Relaxed structures from a DFT study of an ordered monolayer of the carboxylic acid C7H6O2 (R-COOH → RCOO* + ½ H2, R = phenyl) on bare Ta(110)

They can include metastable forms, forms that only their symmetry keeps from distorting, and reference structures, such as a clean host or a free molecule. Many lattices were held, and may come from another functional. Learned potentials proposed many of the starting structures, and made any amorphous part.

A slab (14 C, 10 H, 4 O and 20 Ta atoms), relaxed in rev-vdW-DF2 with the first 10 atoms held:
48
Lattice="6.6556 5.3786 0 -3.8032 2.6893 0 0 0 30" pbc="T T F"
Ta -1.902 1.345 1
Ta 0.951 1.345 1
Ta 0 4.034 1
Ta 2.852 4.034 1
Ta 1.902 6.723 1
Ta 0 0 3.329
Ta -0.951 2.689 3.329
Ta 1.902 2.689 3.329
Ta 0.951 5.379 3.329
Ta 3.803 5.379 3.329
Ta 1.891 6.714 5.585
Ta 4.736 6.724 5.622
Ta 0.953 1.342 5.653
Ta 0.011 4.025 5.672
Ta 2.859 4.014 5.677
Ta -0.971 2.631 7.936
Ta 2.804 8.026 7.894
Ta 3.755 5.329 7.984
Ta 1.01 5.417 7.962
Ta 1.894 2.583 8.074
O 0.355 1.545 9.369
O -2.394 2.214 9.443
O 3.444 3.69 9.396
O 1.217 4.099 9.568
C -2.207 3.589 9.793
C 2.462 4.684 9.808
H 4.811 5.082 11.104
C -1.85 3.756 11.23
C 2.654 5.16 11.199
H -1.026 1.775 11.406
H 1.21 3.071 11.403
H 0.537 5.264 11.632
C 3.939 5.284 11.732
C 1.709 2.259 11.918
C -1.26 2.697 11.931
C 1.546 5.382 12.03
C 4.113 5.591 13.077
C 2.029 2.387 13.266
C -0.967 2.822 13.288
C 1.732 5.699 13.373
H 5.121 5.623 13.484
H -0.505 1.989 13.816
H 1.817 3.327 13.774
C 3.016 5.806 13.907
C -1.221 4.008 13.966
H 0.857 5.843 14.006
H -0.979 4.102 15.029
H 3.16 6.043 14.964

A slab (14 C, 10 H, 4 O and 20 Ta atoms), relaxed in rev-vdW-DF2 with the first 10 atoms held:
48
Lattice="-6.6556 2.6893 0 -0.9508 -5.3786 0 0 0 30" pbc="T T F"
Ta -2.852 -4.034 1
Ta -6.656 -1.345 1
Ta -3.803 -1.345 1
Ta -0.951 -1.345 1
Ta -4.754 1.345 1
Ta -4.754 -2.689 3.329
Ta -1.902 -2.689 3.329
Ta -5.705 0 3.329
Ta -2.852 0 3.329
Ta 0 0 3.329
Ta -0.951 -1.343 5.614
Ta -4.742 1.357 5.623
Ta -2.853 -4.019 5.664
Ta -6.665 -1.367 5.698
Ta -3.818 -1.334 5.657
Ta -1.869 -2.615 7.925
Ta -2.863 0.101 7.937
Ta -4.796 -2.694 8.003
Ta -0.027 -0.107 7.957
Ta -5.693 0.039 7.977
O -2.213 -4.372 9.265
O -3.39 -2.475 9.573
C -3.492 -3.87 9.774
O -6.293 -2.502 9.761
O -5.883 -0.309 10.031
C -6.219 -1.437 10.537
H -2.295 -1.001 10.868
C -2.746 1.097 11.19
C -2.555 -0.232 11.6
H -4.108 -2.288 11.849
H -6.618 2.004 11.853
C -6.497 -1.512 11.965
C -3.996 -3.322 12.158
H -5.393 0.298 12.38
C -7.198 -2.592 12.515
C -5.987 -0.508 12.811
C -2.656 -0.571 12.946
H -2.454 -1.599 13.253
C -4.11 -3.665 13.507
C -7.417 -2.645 13.888
C -2.963 0.395 13.906
H -4.342 -2.889 14.24
C -6.179 -0.593 14.185
H -0.378 -0.783 14.31
C -6.91 -1.653 14.728
H -5.739 0.163 14.838
H -3.028 0.119 14.962
H -7.073 -1.713 15.807

A slab (14 C, 10 H, 4 O and 20 Ta atoms), relaxed in rev-vdW-DF2 with the first 10 atoms held:
48
Lattice="-6.6556 2.6893 0 -0.9508 -5.3786 0 0 0 30" pbc="T T F"
Ta -2.852 -4.034 1
Ta -6.656 -1.345 1
Ta -3.803 -1.345 1
Ta -0.951 -1.345 1
Ta -4.754 1.345 1
Ta -4.754 -2.689 3.329
Ta -1.902 -2.689 3.329
Ta -5.705 0 3.329
Ta -2.852 0 3.329
Ta 0 0 3.329
Ta -2.854 -4.013 5.613
Ta -6.626 -1.321 5.636
Ta -4.766 1.326 5.647
Ta -3.802 -1.353 5.713
Ta -0.953 -1.356 5.676
Ta -0.976 -5.285 7.844
Ta -2.72 0.022 7.873
Ta -4.837 -2.778 8.038
Ta -1.921 -2.708 8.008
Ta -5.564 -0.076 8.082
O -5.518 1.787 9.365
O -0.483 -2.468 9.528
O -3.364 -2.518 9.558
O -3.858 -0.236 9.574
C -0.279 -1.083 9.76
C -4.256 -1.513 9.946
H -7.192 -1.481 11.098
C -0.649 -0.67 11.133
C -4.647 -1.628 11.373
H -4.174 -3.736 11.512
H -1.859 -2.424 11.465
H -5.145 0.467 11.569
C -1.155 -4.844 11.688
C -1.477 -1.503 11.897
C -4.515 -2.849 12.051
C -5.045 -0.487 12.085
C -1.482 -4.521 13.002
C -1.808 -1.165 13.208
H -1.112 -3.593 13.428
C -4.754 -2.914 13.422
C -5.288 -0.563 13.455
H -2.46 -1.825 13.782
C -1.32 0.007 13.775
H -4.612 -3.863 13.939
H -5.613 0.333 13.989
C -5.14 -1.775 14.131
H -1.564 0.268 14.809
H -5.332 -1.835 15.206

A slab (14 C, 10 H, 4 O and 20 Ta atoms), relaxed in rev-vdW-DF2 with the first 10 atoms held:
48
Lattice="-6.6556 2.6893 0 -0.9508 -5.3786 0 0 0 30" pbc="T T F"
Ta -2.852 -4.034 1
Ta -6.656 -1.345 1
Ta -3.803 -1.345 1
Ta -0.951 -1.345 1
Ta -4.754 1.345 1
Ta -4.754 -2.689 3.329
Ta -1.902 -2.689 3.329
Ta -5.705 0 3.329
Ta -2.852 0 3.329
Ta 0 0 3.329
Ta -3.821 -1.395 5.602
Ta -4.742 1.352 5.639
Ta -2.837 -4.028 5.652
Ta -6.67 -1.344 5.69
Ta -0.937 -1.325 5.654
Ta -2.912 -0.038 7.814
Ta -5.645 0.016 7.93
Ta -4.709 -2.796 8.008
Ta -1.83 -2.671 7.999
Ta -0.98 -5.246 8.122
O -5.954 -1.61 9.385
O -1.818 0.181 9.517
O -7.028 0.423 9.544
O -3.256 -2.852 9.599
C -3.701 -4.163 9.832
C -7.169 -0.949 9.843
H -3.074 -1.124 11.137
C -3.31 1.014 11.198
H -6.227 2.029 11.159
C -0.852 -3.905 11.264
H -4.665 -2.284 11.566
H -1.264 -1.841 11.688
C -7.472 -2.508 11.789
C -3.351 -0.27 11.754
C -4.636 -3.281 11.997
C -1.219 -2.845 12.099
C -3.692 -0.448 13.091
C -0.171 -0.036 13.129
C -4.972 -3.469 13.337
C -1.522 -3.07 13.44
H -3.673 -1.447 13.513
H -6.75 1.647 13.532
H -5.267 -2.609 13.94
C -4.016 0.639 13.899
C -1.477 -4.359 13.963
H -1.798 -2.231 14.081
H -1.719 -4.541 15.013
H -4.269 0.493 14.952

A slab (14 C, 10 H, 4 O and 20 Ta atoms), relaxed in rev-vdW-DF2 with the first 10 atoms held:
48
Lattice="6.6556 5.3786 0 -3.8032 2.6893 0 0 0 30" pbc="T T F"
Ta -1.902 1.345 1
Ta 0.951 1.345 1
Ta 0 4.034 1
Ta 2.852 4.034 1
Ta 1.902 6.723 1
Ta 0 0 3.329
Ta -0.951 2.689 3.329
Ta 1.902 2.689 3.329
Ta 0.951 5.379 3.329
Ta 3.803 5.379 3.329
Ta 0.964 1.34 5.587
Ta -0.016 4.001 5.584
Ta 2.853 4.059 5.681
Ta 1.898 6.742 5.674
Ta 4.757 6.715 5.653
Ta 0.852 5.266 7.797
Ta -3.717 2.734 7.928
Ta 3.798 5.44 8.018
Ta 1.882 2.59 8.063
Ta -0.887 2.73 8.123
O 2.158 5.415 9.432
O 5.346 4.997 9.465
C 2.526 6.73 9.795
O 1.713 2.742 10.145
O -0.53 2.745 10.171
C 0.604 2.834 10.795
C 2.91 6.78 11.232
H 3.602 4.737 11.261
H -0.612 0.733 11.535
C 3.404 5.628 11.857
C 6.469 5.229 12.009
C 0.61 3.019 12.248
H -1.541 2.985 12.394
H 2.759 3.028 12.416
C -0.606 3.07 12.948
C 1.817 3.106 12.958
C 3.62 5.611 13.231
C 2.866 7.888 13.388
H 4.027 4.713 13.695
H -0.215 0.707 13.981
C 3.331 6.729 14.009
C -0.61 3.205 14.331
C 1.802 3.263 14.342
H -1.56 3.239 14.865
H 2.744 3.324 14.89
C 0.593 3.313 15.034
H 3.482 6.701 15.092
H 0.586 3.43 16.121

A slab (14 C, 10 H, 4 O and 20 Ta atoms), relaxed in rev-vdW-DF2 with the first 10 atoms held:
48
Lattice="6.6556 5.3786 0 -3.8032 2.6893 0 0 0 30" pbc="T T F"
Ta -1.902 1.345 1
Ta 0.951 1.345 1
Ta 0 4.034 1
Ta 2.852 4.034 1
Ta 1.902 6.723 1
Ta 0 0 3.329
Ta -0.951 2.689 3.329
Ta 1.902 2.689 3.329
Ta 0.951 5.379 3.329
Ta 3.803 5.379 3.329
Ta 0.011 4.027 5.647
Ta 2.868 4.022 5.626
Ta 1.9 6.741 5.583
Ta 0.94 1.349 5.686
Ta -1.916 1.372 5.66
Ta 1.011 5.413 7.901
Ta 2.002 2.675 7.96
Ta 6.526 5.364 7.993
Ta 3.824 5.458 7.95
Ta -0.931 2.75 8.077
O 0.722 3.733 9.261
O 4.11 7.148 9.302
O 3.382 2.968 9.554
O -0.394 1.242 9.684
C -0.52 4.257 9.814
C 4.977 6.116 9.857
H 2.429 5.897 10.801
C 4.553 5.785 11.243
H 1.058 1.284 11.284
C -0.618 3.923 11.264
H 1.518 3.804 11.532
C 3.192 5.742 11.573
C -1.856 3.821 11.892
H -0.12 0.196 12.011
C 0.545 3.761 12.021
C 5.486 5.606 12.265
C 2.797 5.579 12.896
H 1.739 5.608 13.136
C -1.932 3.57 13.26
C 0.465 3.538 13.395
C 5.086 5.433 13.588
H 0.901 0.82 13.748
C 3.734 5.428 13.915
C -0.773 3.438 14.021
H 1.385 3.426 13.972
H 5.837 5.287 14.367
H 3.41 5.311 14.953
H -0.838 3.248 15.096

A slab (14 C, 10 H, 4 O and 24 Ta atoms), relaxed in rev-vdW-DF2 with the first 12 atoms held:
52
Lattice="0 8.0679 0 -5.7048 0 0 0 0 30" pbc="T T F"
Ta -4.754 1.345 1
Ta -1.902 1.345 1
Ta -2.852 4.034 1
Ta 0 4.034 1
Ta -3.803 6.723 1
Ta -0.951 6.723 1
Ta -2.852 0 3.329
Ta 0 0 3.329
Ta -3.803 2.689 3.329
Ta -0.951 2.689 3.329
Ta -4.754 5.379 3.329
Ta -1.902 5.379 3.329
Ta -4.731 1.356 5.635
Ta -1.879 1.363 5.593
Ta -2.892 4.034 5.636
Ta -0.041 4.006 5.642
Ta -3.791 6.73 5.705
Ta -0.926 6.71 5.703
Ta -2.712 0.125 7.959
Ta -1.027 2.61 7.967
Ta -3.838 2.725 7.973
Ta -4.869 5.274 7.957
Ta -2.038 5.347 7.965
Ta -5.505 8.066 7.991
O -0.714 4.333 9.35
O -5.193 2.421 9.537
O -2.712 6.677 9.478
O -5.075 6.741 9.555
C -5.123 3.824 9.772
C -3.863 7.423 9.827
H -2.823 3.162 11.012
H -0.112 0.679 11.194
C -4.727 4.188 11.157
C -3.8 7.956 11.217
H -0.834 5.275 11.59
H -1.785 7.266 11.568
C -3.486 3.758 11.65
C -4.913 0.527 11.786
C -5.574 4.944 11.977
C -2.648 7.778 11.996
C -3.103 4.08 12.949
C -4.868 0.986 13.099
C -2.62 0.143 13.322
H -2.137 3.734 13.326
C -5.18 5.271 13.275
H -0.024 1.517 13.513
C -3.945 4.843 13.764
C -3.724 0.789 13.878
H -0.137 5.873 13.903
H -1.725 8.034 13.924
H -3.632 5.111 14.776
H -3.694 1.146 14.91

A slab (14 C, 10 H, 4 O and 24 Ta atoms), relaxed in rev-vdW-DF2 with the first 12 atoms held:
52
Lattice="-8.5573 0 0 -0.9508 -5.3786 0 0 0 30" pbc="T T F"
Ta -8.557 -4.034 1
Ta -5.705 -4.034 1
Ta -2.852 -4.034 1
Ta -6.656 -1.345 1
Ta -3.803 -1.345 1
Ta -0.951 -1.345 1
Ta -7.607 -2.689 3.329
Ta -4.754 -2.689 3.329
Ta -1.902 -2.689 3.329
Ta -5.705 0 3.329
Ta -2.852 0 3.329
Ta 0 0 3.329
Ta -8.556 -4.054 5.612
Ta -3.803 -1.366 5.613
Ta -5.7 -4.043 5.674
Ta -2.855 -4.042 5.667
Ta -6.659 -1.352 5.667
Ta -0.946 -1.354 5.676
Ta -7.647 -2.766 7.907
Ta -2.889 -0.081 7.906
Ta -9.469 -5.361 7.96
Ta -1.974 -2.754 8
Ta -4.722 -2.675 7.96
Ta -5.772 -0.061 8.002
O -2.347 -4.486 9.347
O -6.142 -1.794 9.35
O -4.599 -4.164 9.478
O -8.394 -1.466 9.481
C -3.361 -3.541 9.778
C -7.153 -0.848 9.781
H -1.067 -2.887 11.119
C -3.222 -3.128 11.199
C -7.015 -0.435 11.201
H -4.849 -0.317 11.156
H -5.339 -3.27 11.597
H -0.585 -0.462 11.566
C -1.965 -2.824 11.74
C -5.751 -0.199 11.762
C -4.357 -3.057 12.019
C -8.157 -0.298 12.002
C -6.589 -5.231 13.107
C -1.848 -2.477 13.084
C -8.985 -5.331 13.347
C -4.231 -2.713 13.364
H -5.597 -5.079 13.535
H -0.86 -2.272 13.497
C -7.727 -5.108 13.906
C -2.978 -2.422 13.903
H -1.329 -5.226 13.955
H -5.127 -2.658 13.987
H -7.632 -4.84 14.962
H -2.88 -2.154 14.958

A slab (14 C, 10 H, 4 O and 24 Ta atoms), relaxed in rev-vdW-DF2 with the first 12 atoms held:
52
Lattice="0 8.0679 0 -5.7048 0 0 0 0 30" pbc="T T F"
Ta -4.754 1.345 1
Ta -1.902 1.345 1
Ta -2.852 4.034 1
Ta 0 4.034 1
Ta -3.803 6.723 1
Ta -0.951 6.723 1
Ta -2.852 0 3.329
Ta 0 0 3.329
Ta -3.803 2.689 3.329
Ta -0.951 2.689 3.329
Ta -4.754 5.379 3.329
Ta -1.902 5.379 3.329
Ta -1.907 1.346 5.633
Ta -0.006 4.038 5.634
Ta -2.854 4.05 5.634
Ta -4.755 1.348 5.657
Ta -3.812 6.727 5.681
Ta -0.967 6.71 5.661
Ta -3.796 2.715 7.93
Ta -0.988 2.719 7.865
Ta -2.836 0.036 7.956
Ta -0.025 8.035 7.953
Ta -4.804 5.329 8.064
Ta -1.938 5.33 8.108
O -5.402 1.761 9.273
O -4.173 7.931 9.572
C -4.094 1.268 9.699
O -5.091 5.425 10.107
O -1.625 5.402 10.17
C -0.489 5.548 10.766
H -1.868 0.559 11.027
C -3.704 1.712 11.066
H -5.46 2.923 11.41
C -2.512 1.215 11.623
C -4.522 2.554 11.831
H -4.189 6.81 12.012
C -0.441 5.907 12.183
H -2.399 5.101 12.618
C -5.015 6.576 12.688
C -2.153 1.548 12.927
C -1.528 5.619 13.026
C -4.155 2.891 13.136
H -1.226 1.149 13.348
C -2.975 2.388 13.688
H -4.804 3.547 13.724
C -4.983 6.963 14.025
C -1.467 5.972 14.372
H -4.121 7.516 14.404
H -2.688 2.654 14.709
C -0.349 6.65 14.872
H -2.3 5.725 15.034
H -0.315 6.941 15.924

A slab (14 C, 10 H, 4 O and 24 Ta atoms), relaxed in rev-vdW-DF2 with the first 12 atoms held:
52
Lattice="2.8524 8.0679 0 -5.7048 0 0 0 0 30" pbc="T T F"
Ta -4.754 1.345 1
Ta -1.902 1.345 1
Ta -2.852 4.034 1
Ta 0 4.034 1
Ta -0.951 6.723 1
Ta 1.902 6.723 1
Ta -2.852 0 3.329
Ta 0 0 3.329
Ta -3.803 2.689 3.329
Ta -0.951 2.689 3.329
Ta -1.902 5.379 3.329
Ta 0.951 5.379 3.329
Ta -4.721 1.376 5.605
Ta -2.849 4.025 5.633
Ta -0.011 4.026 5.578
Ta -1.882 1.346 5.715
Ta -0.957 6.719 5.701
Ta 1.883 6.708 5.68
Ta -5.655 0.131 7.811
Ta -3.743 2.626 7.949
Ta 0.867 5.245 7.944
Ta -2.035 5.366 7.983
Ta 0.076 8.007 8.043
Ta -0.829 2.815 8.055
O -2.498 6.884 9.455
O 0.86 6.626 9.564
O -3.154 1.469 9.707
C 2.125 6.026 9.771
O -1.132 2.386 10.085
C -2.096 1.643 10.496
H 0.291 4.486 11.095
C -3.42 5.338 11.082
H -1.374 5.98 11.346
C 1.238 4.579 11.633
H -4.023 0.138 11.665
C -2.038 0.992 11.786
C -2.199 5.405 11.769
H -0.028 1.678 12.148
C -3.123 0.243 12.276
C -0.867 1.114 12.558
C -4.292 3.925 12.852
C -2.033 4.742 12.987
H 0.59 3.346 13.275
C -3.077 4.001 13.538
H -1.075 4.81 13.506
C -0.182 7.711 13.527
C -0.794 0.52 13.811
H -1.021 7.122 13.901
C 0.976 7.85 14.3
H 0.114 0.626 14.409
H -2.943 3.473 14.485
H 1.037 7.373 15.281

A slab (14 C, 10 H, 4 O and 24 Ta atoms), relaxed in rev-vdW-DF2 with the first 12 atoms held:
52
Lattice="0 8.0679 0 -5.7048 0 0 0 0 30" pbc="T T F"
Ta -4.754 1.345 1
Ta -1.902 1.345 1
Ta -2.852 4.034 1
Ta 0 4.034 1
Ta -3.803 6.723 1
Ta -0.951 6.723 1
Ta -2.852 0 3.329
Ta 0 0 3.329
Ta -3.803 2.689 3.329
Ta -0.951 2.689 3.329
Ta -4.754 5.379 3.329
Ta -1.902 5.379 3.329
Ta -1.912 1.349 5.603
Ta -4.756 1.357 5.609
Ta -2.867 4.011 5.645
Ta -0.009 4.027 5.704
Ta -3.806 6.73 5.666
Ta -0.936 6.732 5.695
Ta -1.883 5.319 7.847
Ta -2.806 0.08 7.934
Ta -5.607 0.054 7.991
Ta -1.088 2.594 8.047
Ta -3.883 2.705 7.952
Ta -4.739 5.397 8.011
O -3.049 6.336 9.299
O -4.445 3.798 9.741
O -5.281 6.864 9.652
C -3.969 7.383 9.73
O -0.86 3.1 10.054
C -5.523 3.716 10.502
C -3.58 7.985 11.034
H -1.616 7.06 11.114
H -5.457 0.972 11.248
C -2.328 7.72 11.615
C -4.48 0.767 11.697
H -3.574 5.184 11.66
C -5.536 4.292 11.832
H -1.794 3.498 12.285
C -4.441 5.037 12.306
C -0.955 4.087 12.66
C -1.998 0.214 12.85
C -4.141 1.328 12.927
H -1.028 8.053 13.297
H -4.853 1.983 13.436
C -2.899 1.053 13.51
C -4.48 5.587 13.583
C -0.968 4.614 13.946
H -3.643 6.197 13.931
C -5.589 5.371 14.409
H -2.637 1.492 14.476
H -1.833 4.443 14.592
H -5.611 5.798 15.415

A slab (14 C, 10 H, 4 O and 28 Ta atoms), relaxed in rev-vdW-DF2 with the first 14 atoms held:
56
Lattice="-9.5081 2.6893 0 -0.9508 -5.3786 0 0 0 30" pbc="T T F"
Ta -2.852 -4.034 1
Ta -9.508 -1.345 1
Ta -6.656 -1.345 1
Ta -3.803 -1.345 1
Ta -0.951 -1.345 1
Ta -7.606 1.345 1
Ta -4.754 1.345 1
Ta -7.606 -2.689 3.329
Ta -4.754 -2.689 3.329
Ta -1.902 -2.689 3.329
Ta -8.557 0 3.329
Ta -5.705 0 3.329
Ta -2.852 0 3.329
Ta 0 0 3.329
Ta -3.795 -1.366 5.612
Ta -9.52 -1.349 5.61
Ta -6.652 -1.316 5.598
Ta -2.857 -4.047 5.676
Ta -0.949 -1.342 5.687
Ta -4.754 1.337 5.693
Ta -7.62 1.355 5.676
Ta -7.517 -2.59 7.915
Ta -4.692 -2.614 7.949
Ta -8.669 -0.055 7.928
Ta -2.932 -0.086 7.94
Ta -1.969 -2.791 7.977
Ta -10.321 -2.681 8.028
Ta -5.855 -0.052 7.98
O -2.38 -4.555 9.322
O -4.597 -4.057 9.476
O -6.54 1.286 9.462
O -8.88 1.257 9.607
C -3.329 -3.486 9.751
C -7.708 1.995 9.798
H -1.64 -1.593 10.757
H -6.394 -2.415 10.955
C -8.548 -2.628 11.071
C -3.2 -3.034 11.167
C -7.298 -2.155 11.509
C -2.303 -2.017 11.52
H -0.207 0.017 11.473
C -9.694 -2.314 11.814
H -3.796 1.008 11.874
C -4.041 -3.582 12.149
C -7.209 -1.346 12.641
C -2.259 -1.54 12.829
C -9.596 -1.525 12.959
H -6.232 -0.97 12.956
H -1.558 -0.747 13.096
C -8.358 -1.022 13.368
H -0.99 -3.974 13.526
C -3.999 -3.099 13.457
C -3.114 -2.072 13.798
H -4.67 -3.519 14.211
H -8.29 -0.376 14.246
H -3.091 -1.682 14.819

A slab (14 C, 10 H, 4 O and 28 Ta atoms), relaxed in rev-vdW-DF2 with the first 14 atoms held:
56
Lattice="-9.5081 2.6893 0 -0.9508 -5.3786 0 0 0 30" pbc="T T F"
Ta -2.852 -4.034 1
Ta -9.508 -1.345 1
Ta -6.656 -1.345 1
Ta -3.803 -1.345 1
Ta -0.951 -1.345 1
Ta -7.606 1.345 1
Ta -4.754 1.345 1
Ta -7.606 -2.689 3.329
Ta -4.754 -2.689 3.329
Ta -1.902 -2.689 3.329
Ta -8.557 0 3.329
Ta -5.705 0 3.329
Ta -2.852 0 3.329
Ta 0 0 3.329
Ta -3.816 -1.354 5.611
Ta -0.947 -1.325 5.604
Ta -7.595 1.326 5.621
Ta -5.697 -4.03 5.682
Ta -2.857 -4.026 5.672
Ta -9.505 -1.358 5.69
Ta -6.659 -1.358 5.677
Ta -1.821 -2.611 7.94
Ta -2.945 -0.066 7.898
Ta -8.505 0.057 7.943
Ta -7.664 -2.766 7.956
Ta -4.62 -2.684 8.032
Ta -5.767 -0.082 7.956
Ta -0.137 -0.073 7.974
O -1.809 -4.147 9.446
O -6.151 -1.777 9.358
O -8.389 -1.367 9.498
O -4.145 -4.151 9.563
C -7.143 -0.76 9.736
C -2.961 -3.409 9.808
H -5.082 0.807 10.657
H -3.914 -1.082 10.874
C -7.028 -0.084 11.059
C -2.873 -2.933 11.225
C -5.93 0.743 11.347
C -3.446 -1.723 11.625
H -8.973 -0.75 11.727
H -1.811 -4.705 11.871
C -8.108 -0.124 11.954
C -2.253 -3.754 12.181
C -5.914 1.527 12.498
H -6.011 -3.195 12.691
C -3.402 -1.327 12.963
C -8.091 0.667 13.105
H -3.851 -0.376 13.259
C -7.002 1.499 13.378
C -2.208 -3.357 13.517
H -8.948 0.638 13.783
C -2.78 -2.143 13.911
H -1.725 -4.003 14.255
H -7.953 -3.244 14.267
H -2.74 -1.832 14.957

A slab (14 C, 10 H, 4 O and 28 Ta atoms), relaxed in rev-vdW-DF2 with the first 14 atoms held:
56
Lattice="-9.5081 2.6893 0 -0.9508 -5.3786 0 0 0 30" pbc="T T F"
Ta -2.852 -4.034 1
Ta -9.508 -1.345 1
Ta -6.656 -1.345 1
Ta -3.803 -1.345 1
Ta -0.951 -1.345 1
Ta -7.606 1.345 1
Ta -4.754 1.345 1
Ta -7.606 -2.689 3.329
Ta -4.754 -2.689 3.329
Ta -1.902 -2.689 3.329
Ta -8.557 0 3.329
Ta -5.705 0 3.329
Ta -2.852 0 3.329
Ta 0 0 3.329
Ta -5.707 -4.006 5.594
Ta -0.964 -1.339 5.627
Ta -7.63 1.331 5.607
Ta -2.845 -4.036 5.672
Ta -3.807 -1.35 5.679
Ta -9.511 -1.341 5.695
Ta -6.663 -1.333 5.674
Ta -7.735 -2.75 7.906
Ta -5.646 0.091 7.908
Ta -2.813 0.064 7.949
Ta -4.899 -2.689 7.972
Ta -1.863 -2.626 7.954
Ta -0.084 -0.079 7.983
Ta -8.412 0.024 8.022
O -3.392 -3.491 9.292
O -7.934 -1.451 9.539
O -5.591 -1.285 9.526
O -1.214 -4.076 9.555
C -2.522 -4.595 9.728
C -6.827 -0.643 9.803
H -5.202 1.327 10.714
H -0.905 -1.619 10.767
C -6.898 0.054 11.122
C -1.908 0.272 11.087
C -5.983 1.068 11.437
C -1.48 -1.009 11.471
H -3.92 -3.326 11.7
H -8.626 -1.055 11.801
C -3.591 -4.326 11.994
C -7.906 -0.268 12.043
C -7.033 -3.612 12.635
C -1.795 -1.507 12.732
H -6.333 -2.798 12.848
H -1.481 -2.516 13.006
C -7.983 0.417 13.258
C -2.946 0.551 13.259
C -2.533 -0.731 13.63
C -7.084 1.443 13.554
H -4.476 -4.219 13.956
H -8.763 0.156 13.977
H -7.168 1.994 14.494
H -2.794 -1.127 14.614

A slab (14 C, 10 H, 4 O and 28 Ta atoms), relaxed in rev-vdW-DF2 with the first 14 atoms held:
56
Lattice="-9.5081 2.6893 0 -0.9508 -5.3786 0 0 0 30" pbc="T T F"
Ta -2.852 -4.034 1
Ta -9.508 -1.345 1
Ta -6.656 -1.345 1
Ta -3.803 -1.345 1
Ta -0.951 -1.345 1
Ta -7.606 1.345 1
Ta -4.754 1.345 1
Ta -7.606 -2.689 3.329
Ta -4.754 -2.689 3.329
Ta -1.902 -2.689 3.329
Ta -8.557 0 3.329
Ta -5.705 0 3.329
Ta -2.852 0 3.329
Ta 0 0 3.329
Ta -3.817 -1.338 5.633
Ta -0.961 -1.336 5.603
Ta -7.617 1.305 5.607
Ta -5.689 -4 5.659
Ta -2.85 -4.027 5.668
Ta -9.505 -1.367 5.7
Ta -6.659 -1.351 5.689
Ta -7.77 -2.784 7.886
Ta -1.842 -2.614 7.937
Ta -5.705 0.021 7.936
Ta -2.9 -0.025 7.906
Ta -0.162 -0.113 7.981
Ta -8.447 0.017 7.997
Ta -4.699 -2.658 8.068
O -1.839 -4.16 9.435
O -8.08 -1.47 9.528
O -4.178 -4.123 9.584
O -5.733 -1.313 9.578
C -2.98 -3.385 9.81
C -6.96 -0.673 9.799
H -3.792 -1.003 10.899
H -5.023 0.899 10.932
C -7.076 0.184 11.008
C -2.859 -2.917 11.23
H -9.156 -0.314 11.358
C -5.994 0.982 11.425
C -3.359 -1.678 11.638
C -8.315 0.314 11.659
H -1.872 -4.738 11.858
C -2.276 -3.774 12.178
C -7.111 -3.464 12.448
H -6.266 -2.835 12.742
C -8.47 1.244 12.689
C -3.307 -1.303 12.983
C -7.402 2.056 13.078
H -9.44 1.326 13.188
H -3.706 -0.333 13.288
C -2.213 -3.394 13.518
H -8.482 -2.579 13.868
C -2.735 -2.162 13.925
H -1.758 -4.065 14.25
H -2.691 -1.87 14.977

A slab (14 C, 10 H, 4 O and 28 Ta atoms), relaxed in rev-vdW-DF2 with the first 14 atoms held:
56
Lattice="0 8.0679 0 -6.6556 2.6893 0 0 0 30" pbc="T T F"
Ta -1.902 1.345 1
Ta -5.705 4.034 1
Ta -2.852 4.034 1
Ta 0 4.034 1
Ta -3.803 6.723 1
Ta -0.951 6.723 1
Ta -4.754 9.412 1
Ta 0 0 3.329
Ta -3.803 2.689 3.329
Ta -0.951 2.689 3.329
Ta -4.754 5.379 3.329
Ta -1.902 5.379 3.329
Ta -5.705 8.068 3.329
Ta -2.852 8.068 3.329
Ta -6.64 6.713 5.591
Ta -3.798 6.726 5.62
Ta -0.941 6.734 5.644
Ta -4.759 9.394 5.648
Ta -1.906 1.358 5.666
Ta -5.738 4.004 5.685
Ta -2.846 4.034 5.653
Ta -0.866 2.728 7.902
Ta -2.917 7.977 7.938
Ta -3.833 2.657 7.951
Ta -4.691 5.333 8.033
Ta -1.845 5.435 8.007
Ta -5.741 7.998 7.991
Ta -0.071 8.029 8.169
O -3.304 9.354 9.612
O -0.993 1.686 9.737
C -2.267 2.157 9.726
C -3.283 6.262 9.927
C -2.599 3.524 10.014
C -4.019 3.929 10.006
O -5.557 8.141 10.059
C -4.386 5.323 10.198
H -3.495 7.296 10.228
O -6.219 10.269 10.159
C -1.578 4.489 10.3
C -1.937 5.845 10.323
H -4.685 3.234 10.5
H -0.617 4.141 10.674
C -5.754 9.217 10.742
H -1.316 6.589 10.805
H -5.199 5.58 10.884
H -4.567 7.297 12.241
C -5.468 9.264 12.176
H -6.312 3.173 12.419
C -4.833 8.184 12.818
C -5.811 10.41 12.921
C -4.536 8.257 14.175
C -5.516 2.402 14.28
H -4.034 7.42 14.665
H -5.786 3.291 14.854
C -4.875 9.397 14.91
H -4.642 9.45 15.975
